DFT results

| crystal | symmetry | case | theory | ¹⁷O Fermi contact term [MHz] | anisotropic part b of the ¹⁷O hyperfine interaction (A∥ = a_iso + 2b) [MHz] | ¹⁷O quadrupole coupling constant [MHz] | Voronoi spin population of the atom [electrons] |
|---|---|---|---|---|---|---|---|
| monoclinic HfO2 | P2_1/c | lutetium–tantalum defect pair (LuHf–TaHf), charge +1, spin 1/2, about C1 symmetry, nucleus: O with 2 Hf at 2.14 to 2.16 Å and 1 Lu at 2.33 Å, with the most spin | DD-PBE0 on HSE06 geometries | -41.5 | -117 | -14.0 | 0.783 |